dissociation of adsorbed Si2H6 into 2 adsorbed SiH3 on Mo(110) at a F precoverage of 7.1 nm⁻², supercell area of 1.12 nm² by harmonic transition-state theory on RPBE//rev-vdW-DF2 (remark: the layer rearranges into a higher form than its reference, and a lower one may exist; an adsorbate has partly split; an adsorbed state may be short-lived; it may split as it lands; no saddle, and the path may rise further) => 200 °C forward rate constant, log10(k/s⁻¹) 8.1, 300 °C forward rate constant, log10(k/s⁻¹) 9.0, 400 °C forward rate constant, log10(k/s⁻¹) 9.7
dissociation of adsorbed Si2Cl6 into 2 SiCl3* on Si-terminated Mo3Si(110) precovered with 3.0 CO nm⁻², supercell area of 1.35 nm² by harmonic transition-state theory on RPBE//rev-vdW-DF2 (remark: DFT didn't follow the whole path; may be too fast, as any rise to the separated fragments isn't counted; the reactant is unbound in this method, so this means little) => 200 °C forward rate constant, log10(k/s⁻¹) -3.3, 300 °C forward rate constant, log10(k/s⁻¹) -0.6, 400 °C forward rate constant, log10(k/s⁻¹) 1.4